Computed values

compound  case  method  remark  IR band intensity per simulation cell (electric field along the surface normal) [km/mol]
hydroxylated (-111) face of monoclinic-phase HfO2 with singly coordinated OH at 2.3 nm⁻² and bridging OH at 2.3 nm⁻²  band of the Hf-O stretch of O bonded to two Hf and Ru (the lower in wavenumber of 2 such; one mode per cell) at the reacting site after the step O-H* + RuCp2 → O-Ru(C5H5)* + CpH, 1.3 nm² cell  DFT (PBEsol)  not checked against measurements; the product may have lower forms; less sure, as it couples to atoms that were held  0.7
Si(110) covered with hydrogen except at the reacting site  band of the wag of BH2 bonded to Ge (one mode per cell) at the reacting site after the step BH3(g) → BH2* + H* (at two bonded surface atoms (bare Ge and bare Ge)), 1.3 nm² cell  r²SCAN+rVV10  not checked against measurements; the product may have lower forms  2.0